bare RuAl(110) surface, surface Ru atom (bonded to 6 Al and 4 Ru, and to Cl of the adsorbate; 0.1 Å above the adsorbate-free surface's top heavy atom) beside reacted HCl (split into Cl (on Al and Ru) and H (on Ru)), areal coverage of 1.00 per square nanometer | r2SCAN ΔSCF on r2SCAN+rVV10 geometries (remark: its lab check passed, but had no case like this; other products may be lower) | core-level Ru 3d5/2 binding-energy shift (relative to the substrate's own line) 0.00 eV | initial-state part of the Ru 3d5/2 shift (relative to the substrate's own line) 0.13 eV | final-state (screening) part of the Ru 3d5/2 shift (relative to the substrate's own line) -0.13 eV